Computed values

| crystal | case | method | remark | result |
|---|---|---|---|---|
| silanol-terminated SiO₂ (α-cristobalite, (101) face) with 4.9 single ≡Si–OH sites per nm² | C atom (in C6H17HfN2; bonded to 3 H and N; 3.2 Å above the adsorbate-free surface's top heavy atom) of the adsorbed product of the step O-Hf(NEtMe)3* + H2 → O-HfH(NEtMe)2* + HNEtMe (earlier: Hf(NEtMe)4 binds at O-H and loses NEtMe as HNEtMe), adsorbate coverage of 0.61 per nm² | r2SCAN ΔSCF on r2SCAN+rVV10 geometries | not checked against measurements; the product may have lower forms | core-level C 1s binding-energy shift (relative to C bonded to 3 H and N in gaseous Hf(NEtMe)4) 0.45 eV; initial-state part of the C 1s shift (relative to C bonded to 3 H and N in gaseous Hf(NEtMe)4) 0.83 eV; final-state (screening) part of the C 1s shift (relative to C bonded to 3 H and N in gaseous Hf(NEtMe)4) -0.38 eV |
| (2×2)-O_hcp/Ru(0001) at θ_O = 0.25 | C atom (bonded to 2 F and C, and to Ru of the surface) of intact adsorbed hexafluorobutadiene, adsorbate coverage of 0.99 per nm² | r2SCAN ΔSCF on r2SCAN+rVV10 geometries | not checked against measurements; at best metastable, as a reacted form is lower; a bond of the surface opens | core-level C 1s binding-energy shift (relative to C bonded to 2 F and C in gaseous C4F6, after adding the adsorbate-free surface's work function) -3.54 eV; initial-state part of the C 1s shift (relative to C bonded to 2 F and C in gaseous C4F6, after adding the adsorbate-free surface's work function) -0.64 eV; final-state (screening) part of the C 1s shift (relative to C bonded to 2 F and C in gaseous C4F6, after adding the adsorbate-free surface's work function) -2.90 eV |
| Mo(110), with half a layer of O in threefold hollows (2×1) | C atom (bonded to O and 2 C) of intact adsorbed acetone, coverage 0.89 per nm² | PBEsol ΔSCF on r2SCAN+rVV10 geometries | not checked against measurements | core-level C 1s binding-energy shift (relative to C bonded to O and 2 C in gaseous acetone, after adding the adsorbate-free surface's work function) -2.89 eV |